Eu5In2Sb6 (Pbam): theory against experiment

Density. Calculations give 6.97 g/cm³ with r2SCAN+rVV10. Measurements give 6.77 g/cm³ (theoretical density from unit cell).